We ran PBEsol on Ba2Cu2STeSe in Cm (-1% biaxial strain in the (001) plane) (remark: without LO-TO splitting) and found that its highest zone-center phonon is 280 cm-1.

We ran r2SCAN+rVV10 on Hf₂PtSSe₅ in P3m1 and found that its density is 7.635 g/cm³, its mean distance to the nearest neighbour is 2.587 Å, its lattice constant a is 3.713 Å, its lattice constant c is 17.83 Å and its mean distance from the Pt site to its 6 nearest neighbours is 2.511 Å.

When Ca2RhAgN in P4/mmm is calculated with LDA, the formation energy is -0.71 eV/atom.

When Rb₂PdF₃Cl in Amm2 (+2.25% shear strain between [001] and [010]) is calculated with r2SCAN, the lowest optical phonon at the zone centre (negative if imaginary) is 68.48 cm⁻¹.